How well do first-principles methods describe NbS2 (R3m)?

Density. Calculations give 3.92 g/cm³ with PBE. In the lab it is 4.4 g/cm³ (rhombohedral, 298 K) and 4.54 g/cm³.